Calculated properties

Q: What does optB86b-vdW give for a (11-20) slab of AlZnPS (approximately 13 Å thick, indexed in the ordered unit cell, with As on the outermost P sites)?
A: The EA is 4.12 eV.

Task: estimate the HSE06 result for Mo substituting for Nb (site 2 of 4) in Nb<sub>4</sub>VO<sub>12</sub> (#1) (site fraction 1/8).
Answer: energy of substitution 3.14 eV

Q: What does LDA give for a neutral N-site vacancy in InN (#139) (32-atom supercell at -2.4% equibiaxial strain parallel to (001), In-rich growth conditions) (remark: doubtful: it includes the strain energy of another functional's geometry)?
A: The ΔE<sub>f</sub> is 1.77 eV.

Task: estimate the PBEsol result for CoNi4Cu5 (C2/m).
Answer: lattice constant a 12.69 Å, unit-cell parameter b 3.500 Å, length of lattice vector c 4.986 Å, density 9.380 g/cm³, average nearest-neighbour interatomic distance 2.450 Å and lattice parameter β (conventional cell) 102.1 °